Sr2TaNbF14 (space group Pm) by DFT-HSE06 (remark: doubtful: it includes the strain energy of another functional's geometry) -> energy of mixing from SrTaF7 and SrNbF7 in the P21/m structure 0.001 meV/atom